Simulation summary

L12 Au3Cu (111), 4.6 Å film
functional: r2SCAN
mean distance to the nearest neighbour: 2.704 Å
distance between the film's outermost nuclei: 2.493 Å
shortest distance between two atoms: 2.704 Å

PtPd (100) in C2/m, 9.1 Å film
functional: PBE
mean distance to the nearest neighbour: 2.764 Å
distance between the film's outermost nuclei: 6.914 Å
shortest distance between two atoms: 2.753 Å

WMo4 (110) in I4/m, 14.8 Å film
functional: LDA
mean distance to the nearest neighbour: 2.635 Å
distance between the film's outermost nuclei: 13.40 Å
shortest distance between two atoms: 2.544 Å

dhcp gold (0001), 11.9 Å film
functional: PBEsol
mean distance to the nearest neighbour: 2.868 Å
distance between the film's outermost nuclei: 9.540 Å
shortest distance between two atoms: 2.868 Å

NbWS4 in Cm, sheet, 1 layer
functional: PBE+D3(BJ)
mean distance to the nearest neighbour: 2.422 Å
height between the outermost atoms: 3.150 Å
lattice constant a: 3.244 Å
lattice constant b: 5.631 Å

dicopper antimonide, (001)-oriented slab, about 12 Å thick, with Sn for the outermost Sb
functional: PBE
mean distance to the nearest neighbour: 2.615 Å
height between the outermost atoms: 10.14 Å
distance from a replaced site to the nearest atom of the rest of the film: 2.826 Å

MnTiSb2 (11-20) in P-3m1, 8.0 Å film
functional: PBE
mean distance to the nearest neighbour: 2.710 Å
distance between the film's outermost nuclei: 6.343 Å
shortest distance between two atoms: 2.687 Å

L1₀-ordered AuAg (101), 9.6 Å film
functional: PBE
mean distance to the nearest neighbour: 2.915 Å
distance between the film's outermost nuclei: 7.232 Å
shortest distance between two atoms: 2.912 Å

AuCu3-type LaPb3 (111), 8.6 Å film
functional: PBE
mean distance to the nearest neighbour: 3.442 Å
distance between the film's outermost nuclei: 5.903 Å
shortest distance between two atoms: 3.348 Å

HfTi4N5 (001) in Immm, 15.3 Å film
functional: PBE
mean distance to the nearest neighbour: 2.084 Å
distance between the film's outermost nuclei: 13.72 Å
shortest distance between two atoms: 2.009 Å

PbSnO2 in P4mm, two-dimensional crystal, 3 layers
functional: rev-vdW-DF2
mean distance to the nearest neighbour: 2.278 Å
height between the outermost atoms: 12.54 Å
mean spacing of the layers: 5.078 Å

Li4CaMgSi2 in R3m, (11-20) surface, 11.2 Å film
functional: PBEsol
mean distance to the nearest neighbour: 2.615 Å
distance between the film's outermost nuclei: 9.482 Å
shortest distance between two atoms: 2.416 Å

Ni2GeSi in P21, (100) surface, 9.3 Å film
functional: PBE
mean distance to the nearest neighbour: 2.352 Å
distance between the film's outermost nuclei: 8.187 Å
shortest distance between two atoms: 2.273 Å

Ga3PAs2 (10-10) in P63mc, 10.2 Å film
functional: PBEsol
mean distance to the nearest neighbour: 2.379 Å
distance between the film's outermost nuclei: 8.605 Å
shortest distance between two atoms: 2.255 Å

alpha-lead(II) oxide in P4/nmm, two-dimensional crystal, 1 layer
functional: rev-vdW-DF2
mean distance to the nearest neighbour: 2.336 Å
height between the outermost atoms: 2.424 Å
lattice constant a: 3.995 Å

Pt2Mo-type VNi2 (001) in Immm, 15.0 Å film
functional: PBEsol
mean distance to the nearest neighbour: 2.479 Å
distance between the film's outermost nuclei: 13.67 Å
shortest distance between two atoms: 2.474 Å

RbNaTiF6 (110) in F-43m, 9.0 Å film
functional: PBE
mean distance to the nearest neighbour: 2.033 Å
distance between the film's outermost nuclei: 8.664 Å
shortest distance between two atoms: 1.825 Å

CoAg (11-20) in P-6m2, 8.1 Å film
functional: PBE
mean distance to the nearest neighbour: 2.479 Å
distance between the film's outermost nuclei: 7.263 Å
shortest distance between two atoms: 2.237 Å

Li2ZrF6 in P-31m, (10-10) surface, 8.6 Å film
functional: PBEsol
mean distance to the nearest neighbour: 1.946 Å
distance between the film's outermost nuclei: 7.169 Å
shortest distance between two atoms: 1.872 Å

anatase iridium oxide (001), 9.6 Å film
functional: PBEsol
mean distance to the nearest neighbour: 1.967 Å
distance between the film's outermost nuclei: 7.703 Å
shortest distance between two atoms: 1.957 Å

TaNbB2 (010) in Amm2, 6.5 Å film
functional: PBEsol
mean distance to the nearest neighbour: 2.063 Å
distance between the film's outermost nuclei: 4.803 Å
shortest distance between two atoms: 1.779 Å

BaSbBr in Fdd2, (010) surface, 7.7 Å film
functional: PBEsol
mean distance to the nearest neighbour: 2.980 Å
distance between the film's outermost nuclei: 4.958 Å
shortest distance between two atoms: 2.732 Å

dinickel boride (101) in I4/mcm, 6.4 Å film
functional: PBEsol
mean distance to the nearest neighbour: 2.019 Å
distance between the film's outermost nuclei: 5.163 Å
shortest distance between two atoms: 1.974 Å

dicopper tin trisulfide (010) in Cc, 5.8 Å film
functional: r2SCAN
mean distance to the nearest neighbour: 2.283 Å
distance between the film's outermost nuclei: 4.185 Å
shortest distance between two atoms: 2.239 Å

CoCu4 (100) in C2/m, 3.6 Å film
functional: PBEsol
mean distance to the nearest neighbour: 2.444 Å
distance between the film's outermost nuclei: 2.638 Å
shortest distance between two atoms: 2.440 Å

In3PAsSb in Cm, (010) surface, 8.7 Å film
functional: PBEsol
mean distance to the nearest neighbour: 2.595 Å
distance between the film's outermost nuclei: 7.458 Å
shortest distance between two atoms: 2.517 Å

In2NCl in Pmn21, two-dimensional crystal, 2 layers
functional: PBE+D3(BJ)
mean distance to the nearest neighbour: 2.200 Å
height between the outermost atoms: 11.18 Å
mean spacing of the layers: 5.198 Å

bismuth oxyselenide (101) in I4/mmm, 3.7 Å film
functional: PBEsol
mean distance to the nearest neighbour: 2.282 Å
distance between the film's outermost nuclei: 1.976 Å
shortest distance between two atoms: 2.121 Å

NbSiAs, (100)-oriented slab, about 10 Å thick, with Ga for the outermost As
functional: PBEsol
mean distance to the nearest neighbour: 2.570 Å
height between the outermost atoms: 8.754 Å
distance from a replaced site to the nearest atom of the rest of the film: 2.723 Å

BeZnO2 (110) in I-42d, 7.6 Å film
functional: PBE
mean distance to the nearest neighbour: 1.691 Å
distance between the film's outermost nuclei: 6.431 Å
shortest distance between two atoms: 1.539 Å

nickel monoaluminide, (110)-oriented slab, about 12 Å thick, with Pt for the outermost Al
functional: PBEsol
mean distance to the nearest neighbour: 2.430 Å
height between the outermost atoms: 10.26 Å
distance from a replaced site to the nearest atom of the rest of the film: 2.482 Å

barium disulfide (100) in Cmmm, 4.3 Å film
functional: PBE
mean distance to the nearest neighbour: 2.411 Å
distance between the film's outermost nuclei: 2.028 Å
shortest distance between two atoms: 2.149 Å